Calculated properties

[transition-state theory on r²SCAN+rVV10 (no better than guessing on published processes)] uncovered TiN(100) compared with amorphous SiO₂ having an OH density of 4.1 nm⁻², initial uptake of bis(cyclopentadienyl)ruthenium after the inhibitor (dimethylamino)trimethylsilane (100 Pa; a full layer wherever it stays), precursor at 10 Pa (remark: this method missed its lab check on sticking probabilities; first steps on ideal surfaces, not a film's selectivity; one patch of a glass that a learned potential made; the limits are for a further step that takes 1 s or no time; the slab has a lower form; this approach missed its lab check on selectivity; uptake on SiO2 may be too high; uptake on TiN(100) may be too high): lower-bound log₁₀ uptake-rate ratio, TiN(100)/SiO₂, at 150 °C = 33.3, lower-bound log₁₀ uptake-rate ratio, TiN(100)/SiO₂, at 250 °C = 27.2, upper end of the estimated range of log10 of the TiN(100)-to-SiO₂ uptake rate ratio at 150 °C = 39.3, upper end of the estimated range of log10 of the TiN(100)-to-SiO₂ uptake rate ratio at 250 °C = 32.0